According to r2SCAN on HSE06 geometries, the Hᵢ-Pt_Si complex in c-Si (charge 0, spin 1/2, about Cs symmetry, nucleus: Si with 4 Si at 2.33 to 2.36 Å, 3.91 Å from the atom with the most spin, mean of 2 alike) (remark: the isotropic part lacks core polarization) has an isotropic HFCC of ²⁹Si of -16.4 MHz and a ²⁹Si anisotropic hyperfine parameter b (with A∥ = a + 2b) of -3.76 MHz.